{"formula": "Sn3Te2Se", "sg": "P-3m1", "xc": "PET-OMat-S (machine-learned potential)", "formation energy from the elements [eV/atom]": -0.3}